Calculated properties

Formula	Symmetry	System	Theory	Remark	Result
clean Si(100)-p(2×2) surface with asymmetric dimers	-	C atom (bonded to O and 2 C, and to Si of the surface) of intact adsorbed hexafluoroacetylacetone (enol), coverage 0.85 per nm²	PBEsol ΔSCF on r²SCAN+rVV10 geometries	not checked against measurements	chemical shift in C 1s binding energy against C bonded to O and 2 C in gaseous 1,1,1,5,5,5-hexafluoro-2,4-pentanedione (bonds of 1.31, 1.36 and 1.52 Å to heavy atoms) -2.82 eV
Si₂H₆ adsorbate on a fluorinated α-Al₂O₃(0001) slab, 15.3 bridging F atoms/nm²	-	coverage 0.73 per nm², intact	r²SCAN+rVV10	-	adsorption-induced change in vacuum level, ΔE_vac 0.04 eV
the reaction 1/3 Ru3(CO)12(g) + 4 N2O(g) → Ru(s) + 4 CO2(g) + 4 N2(g)	-	-	ωB97M(2) with measured sublimation enthalpies	the same calculation in ωB97M-V missed its lab check	ΔH(298 K) of reaction -12.68 eV
amorphous oxide with a metal composition of In:Ga:Zn = 10:1:1	-	metal with a share of the trapped electrons at interstitial H (charge -1; with two electrons trapped on metals)	r²SCAN	such values missed their lab check, which had only other elements; a learned potential made the glass; most sites may ionize in a larger cell; some sites aren't minima in HSE06; most sites include a lasting rearrangement of the glass; most sites are probably less stable than at charge +1	mean magnitude of the ¹¹⁵In quadrupolar coupling constant C_Q over 23 sites where that atom is In 224 MHz; smallest absolute ¹¹⁵In quadrupole coupling constant C_Q among 23 sites where the atom is In 106 MHz; max abs(C_Q) for ¹¹⁵In over 23 sites where that atom is In 381 MHz; ¹¹⁵In C_Q magnitude std. dev. (1σ, 23 In sites) 81 MHz; absolute value of C_Q(¹¹⁵In), averaged over the 7 sites with 3-fold oxygen coordination 255 MHz; absolute value of C_Q(¹¹⁵In), averaged over the 14 sites with 4-fold oxygen coordination 216 MHz
non-crystalline InGaZnO₄ formed by cooling at 270 kelvin per picosecond	-	O atom (neighbours Ga at 1.83 Å (which has 4 O), Zn at 1.83 Å (3 O), Zn at 1.94 Å (4 O); 2.72 Å from the defect) at an O vacancy holding one H (charge -1; as H on metal; the missing O was bonded to 1 In, 1 Ga and 2 Zn; nearest metals Ga at 1.9 Å, Zn at 2.4 Å, Zn at 2.5 Å, In at 2.9 Å and Ga at 3.4 Å)	r²SCAN	not checked against measurements; a learned potential made the glass; it may ionize in a larger cell; metals trap two of the electrons, and in HSE06 such forms are almost never as stable as charge +1; without the cell's charged background, about 0.2 eV higher per unit of positive charge; with the core hole its sign may differ	initial-state O 1s core-level shift (CLS) from the mean O binding energy in the defect-free film 0.39 eV; change in the atom's initial-state O 1s binding energy on introducing the defect -0.44 eV
the aqueous cleavage of the Si-H bond of Si(SiH3)3-H (a cluster model of silicon) by water	-	3 further explicit waters, in pure water, an alternative to the lowest path found, direct path with no adduct	ωB97M-V/C-PCM//B3LYP-D4	this method missed its lab check	activation free energy at 25 °C (largest rise from the reactants or any earlier minimum) 159.0 kJ/mol
zinc-blende AlP	-	molybdenum interstitial (Moᵢ), in the growth that favours it most, with chemical potentials relative to the elements of -0.32 eV for Mo	r²SCAN with HSE06 band edges	a lower state may be missing; not checked against measurements	E_form at the VBM (q = +2) 1.21 eV; E_form at the VBM (q = +1) 1.86 eV; E_form at the VBM (q = 0) 3.12 eV; formation energy for EF in the middle of the band gap 3.00 eV
alpha-quartz SiO₂	-	oxygen–oxygen defect pair (Oᵢ–Oᵢ), charge +1, spin 1/2, about C2 symmetry, nucleus: O with 2 Si at 1.62 to 1.63 Å, 2.57 Å from the atom with the most spin, mean of 2 alike	r²SCAN on HSE06 geometries	-	¹⁷O quadrupole coupling constant -5.37 MHz; Voronoi spin population of the atom 0.015 electrons
outward diffusion of C at the Rh(110) surface	-	1.6 C atoms/nm², from its most stable site up to 2.15 Å deep to that on the surface	r²SCAN+rVV10 + harmonic transition-state theory on rescaled rev-vdW-DF2 geometries and vibrations	-	log₁₀ rate constant (s⁻¹) at 200 °C 10.8; log₁₀ rate constant (s⁻¹) at 300 °C 11.2; log₁₀ rate constant (s⁻¹) at 400 °C 11.5
MgAl₂O₄ spinel	Fd3̄m	arsenic incorporated on the oxygen sublattice (As(O)), with the pure elements as reservoirs	r²SCAN with HSE06 band edges	not checked against measurements	formation energy for EF in the middle of the band gap 10.30 eV; stable charge state q at midgap EF 1 e
amorphous organosilicate dielectric (SiCOH) averaging 0.67 methyl groups per silicon atom (simulated as Si₂₇C₁₈O₄₅H₅₄)	-	reaction Si-O + H2S → Si-SH + H-O of one molecule with one Si-O bond, at one 1.62 Å bond picked as typical, with the attacked Si bonded to 4 O, and the leaving O to 2 Si at an angle of 139° to the bond	r²SCAN+rVV10	this method missed its lab check on reaction energies; the glass is a bond-switching model	reaction free energy (25 °C, 1 bar of each gas) 1.26 eV; reaction free energy (400 °C, 1 bar of each gas) 1.84 eV; reaction free energy (900 °C, 1 bar of each gas) 2.57 eV
HfO₂	-	oxygen recoil atom, monoclinic baddeleyite structure, axes a < b < c, β = 99°, bonded to 4 Hf, 192-atom cell at 0 K, kicked about 3° off [010], 48° from pointing at a bonded neighbour, on a line that passes 0.4 Å from the O atom 2.7 Å ahead	r²SCAN molecular dynamics	may be off, as a trajectory didn't conserve energy well	peak displacement of the struck atom (24.8 eV recoil) 2.67 angstrom
the gas-phase reaction CH3N(CH3)CH2CHCH2 → CH3N(CH3)CHCHCH2 + H	-	-	a collision-limit estimate on PBE0-D3(BJ) with Lindemann falloff	not checked against measurements	common logarithm of an upper bound to k in s⁻¹ at 300 °C, N₂ bath gas at 100 Pa -10.3
elementary step star-C4(ads) → CCC(ads) + C(ads) on Mo(321)	-	star-C4: three bare carbon atoms around a fourth	rev-vdW-DF2	this method missed its lab check	activation energy from the adsorbed reactant 0.21 eV
indium zinc oxide (amorphous, 1 In per 5 Zn)	-	O atom (bonded to 1 In and 3 Zn; 3.55 Å from the defect) at interstitial H (charge -1; as H on metal; nearest metals Zn at 1.7 Å, Zn at 1.7 Å, In at 2.7 Å, In at 3.0 Å and Zn at 3.0 Å)	r²SCAN	such values missed their lab check; a learned potential made the glass; usually not the lowest form at this charge	C_Q (e²qQ/h) of ¹⁷O -2.48 MHz; quadrupole asymmetry parameter η 0.17
one Ag atom on a free-standing pristine WSe₂ monolayer with the trigonal prismatic 1H structure	-	-	HSE06+rVV10 on r²SCAN+rVV10 geometries	the same calculation in r2SCAN+rVV10 missed its lab check	Eb at the lowest-energy site, relative to the free atom (positive = bound) 0.60 eV; energy at the top of the pass-through barrier, relative to the atom far from the sheet 3.92 eV
GaAs (space group F-43m) doped with Ge to 1.4×10²¹ cm⁻³ (6.25% substitution of Ga)	-	periodic array of neutral dopants, at the undoped r2SCAN lattice, no spin-orbit coupling	LAK on r²SCAN geometries	the same calculation in HSE06 missed its lab check	ΔEBM (pristine host, rigid-band model, equal electron density) 0.758 eV; m*_opt (undoped host, rigid bands, same electron concentration) 0.249 mₑ; unscreened plasma energy of the undoped host in the rigid-band approximation at the same electron concentration 2.76 eV
two-atom system of uncharged Ag and Lu in free space	-	lowest electronic state found, head-on collision, by centre-of-mass energy	scalar-relativistic LDA	not checked against measurements	turning-point distance for a collision energy of 1000 eV 0.717 angstrom; turning-point distance for a collision energy of 3000 eV 0.529 angstrom
hexagonal La₂O₃	P3̄m1	tantalum incorporated on the lanthanum sublattice (Ta(La))	r²SCAN	this charge state isn't settled	distance between Ta and its nearest neighbor O in the -2 charge state 1.95 angstrom; displacement of Ta from the lattice site in charge state -2 0.46 angstrom
(Sc, Li) co-doped anatase TiO₂ (1 Sc_Ti + 1 Li_i in 8 f.u.)	-	lowest arrangement found, stress-free	HSE06 on r²SCAN+rVV10 geometries	the same calculation in r2SCAN+rVV10 missed its lab check; these methods wrongly put other TiO2 phases below rutile	ΔE_tot w.r.t. the rutile-type phase -105.3 meV per formula unit
SiH₂Cl₂ on the Si-terminated TiSi₂(111) slab (Strukturbericht C54, initial Cl adatom density 10.3 per nm²)	-	1.36 nm² cell	rev-vdW-DF2	this method missed its lab check on clean surfaces; the surface itself rearranges; the layer rearranges into a lower form than its reference; an adsorbed state may be short-lived; the layer has a lower arrangement that the search missed; may include a further rebuilding of the surface	ΔE_ads (negative for stable adsorption) -0.28 eV
uncovered Cu(111) compared with a SiOCH surrogate, methylated amorphous SiO₂ carrying 2.8 Si-bound CH₃ and 1.4 OH per nm²	-	initial uptake of (2,4-dimethylpentadienyl)(ethylcyclopentadienyl)ruthenium after the inhibitor bis(dimethylamino)dimethylsilane (100 Pa; a full layer wherever it stays), precursor at 10 Pa	transition-state theory on rev-vdW-DF2//r²SCAN+rVV10 (no better than guessing on published processes)	this method missed its lab check on sticking probabilities; first steps on ideal surfaces, not a film's selectivity; one patch of a glass that a learned potential made; the slab may have a lower form; this approach missed its lab check on selectivity; uptake on Cu(111) may be too high; uptake on SiOCH is rough	decadic logarithm of the uptake rate ratio r(Cu(111))/r(SiOCH) at 150 °C 14.9; decadic logarithm of the uptake rate ratio r(Cu(111))/r(SiOCH) at 250 °C 11.1; decadic logarithm of the uptake rate ratio r(Cu(111))/r(SiOCH) at 350 °C 9.1
amorphous In-Zn oxide (In:Zn = 1:3)	-	Zn atom (bonded to 4 O at 1.93 to 2.34 Å), defect-free, quenched sample 2	r²SCAN with semicore states	such values missed their lab check; a learned potential made the glass	⁶⁷Zn quadrupolar coupling constant C_Q 46.8 MHz
W(110) with a terrace Br coverage of 0.9 nm⁻²	-	etch step *WBr3 + *Br → WBr4(g) (the W is an adatom, and takes Br from the terrace), 1.13 nm² cell	rev-vdW-DF2//r²SCAN+rVV10	not checked against measurements; the initial surface has a lower form; the open-shell product is less sure	reaction energy to the separated products 6.07 eV
AlN	-	antisite nitrogen on the aluminum sublattice (N(Al)), net spin 1 μB at charge +1 and 0 μB at charge 0	HISS	from an extrapolated curve; such barriers missed their lab check, and real ones can be far lower	classical activation energy for hole capture at charge 0, from the CC diagram 0.19 eV
second intermediate in the aqueous cleavage of the Si-O bond of Si(OH)2-O in the ring Si(OH)2O(Si(OH)2O)3 (a cluster model of SiO2) by acid hydrolysis with H3O⁺	-	3 further explicit waters, etchant at 1 mol/L, associative path; at this point: adduct	B3LYP-D4/C-PCM	-	length of the Si–O bond to the leaving group 1.921 angstrom
interstitial O at the coherent interface of C54 TiSi2(001) with O-terminated α-quartz SiO2(0001)	-	one solute atom per 0.59 nm², matched at 1:1 surface cells, rotated by 0.1°, SiO2 strained by -2.9% and -3.4%, with a the shortest axis and c the longest	r²SCAN	this method missed its lab check; an idealized interface, with no sites tried inside the SiO2; the fracture surfaces are metastable; the host has moments that may be an artifact; the conductor would break within itself first; the bare oxygen-rich face may have a lower form	change in Griffith work of interfacial separation per solute atom (Rice-Wang, negative if embrittling), solute on the TiSi₂ fracture surface -0.77 eV; solute effect on work of separation, ΔW_sep per unit area, solute on the TiSi₂ cleavage surface -0.21 J m-2
CHC* on Al-terminated θ-CuAl₂(001)	-	1.46 nm² cell	RPBE//rev-vdW-DF2	not checked against measurements; the surface itself rearranges	adlayer formation energy per adsorbate at 2.7/nm², with gaseous CH₄ and H₂ as reference states 3.94 eV; adlayer formation energy per adsorbate at 6.2/nm², with gaseous CH₄ and H₂ as reference states 4.00 eV; adlayer formation energy per adsorbate at 10.9/nm², with gaseous CH₄ and H₂ as reference states 4.37 eV
SiC	P63mc	stacking fault (1,2) on (0001), 4H polytype, Zhdanov numbers counted towards the Si face	r²SCAN	-	excess volume per unit fault area, ΔV/A 0.003 angstrom; −eΔφ across the fault, going toward the cation face (φ = electrostatic potential) 0.061 eV
polar orthorhombic (Pca21) ZrO2 with Ce on 12.5% of the cation sites	-	stress-free, one quasi-random Zr28Ce4O64 cell	HSE	not checked against measurements	polycrystalline bulk modulus in the Hill approximation 203 GPa; modulus of rigidity (Hill average) 98 GPa
lone Ru adatom on the Ir-alloyed Cu(100) surface, with Ir in 25% of top-layer sites	-	-	transition-state theory on PBEsol with r²SCAN+rVV10's prefactor	not checked against measurements; the adatom is metastable, as it's lower once it enters or rearranges the surface; the added element's arrangement is assumed	jump rate per path along the easiest diffusion direction at 25 °C 5.4e-07 s⁻¹; jump rate per path along the easiest diffusion direction at 100 °C 0.0034 s⁻¹; jump rate per path along the easiest diffusion direction at 250 °C 71 s⁻¹; jump rate per path along the easiest diffusion direction at 400 °C 18000 s⁻¹